Sb substituting for Si at the coincidence NiSi2–TiN interface (Si-terminated NiSi2(111), Ti-terminated TiN(111)) (on the highest-compression Si site, 1 solute per 0.88 nm², 7:12 surface-cell ratio, 10.9° in-plane rotation, TiN under -2.8% and -2.8% strain) was studied in r2SCAN (remark: not checked against measurements; an idealized interface, with no sites tried inside the TiN), where its energy of the segregated solute minus that of the solute on a substitutional site in bulk NiSi2 equals -0.21 eV.